DFT results

## gaseous Zr(OMe)4(NHMe2)⁺, doublet, in loosely held pieces, cation of: (dimethylamine)tetramethoxozirconium
ωB97X-D3(BJ) results
remark: DFT may falsely share the charge between the ion's pieces
Hirshfeld charge on the Zr atom: 0.89 e
Hirshfeld spin population on the Zr atom: 0.00